{"compound": "GaN", "system": "Al_Ga-Nᵢ pair, charge +1, Cs symmetry, local vibrational mode: the 2nd highest of 6, mainly a stretch of N-Al", "method": "RPBE at r2SCAN's lattice", "remark": "may lie within the host's longitudinal optical band", "ν_harm [cm^-1]": 764}
{"compound": "(OH + H)/GaAs(110) at full coverage (one OH atop each surface Ga, one H atop each surface As)", "system": "band of the Mo-Cl stretch of Cl bonded to Mo (mixed with the skeletal bend at Mo bonded to Cl and three O; one mode per cell) at the reacting site after the step O-H* + MoO2Cl2 → O-MoO2Cl* + HCl, 1.4 nm² cell", "method": "r2SCAN+rVV10", "remark": "the product may have lower forms", "ν̃_harm [cm^-1]": 446, "ω_harm (D in place of H) [cm^-1]": 448}